| Formula | Case | Method | Remark | E_ads − E_ads(clean surface), positive if weaker [eV] |
|---|---|---|---|---|
| CH3 adsorbed on Ru(10-15) precovered with 1.8 acac per nm² | 1.69 nm² cell, acac: acetylacetonate | rev-vdW-DF2 | this method missed its lab check on clean surfaces; the clean surface's cell may differ in width | -0.10 |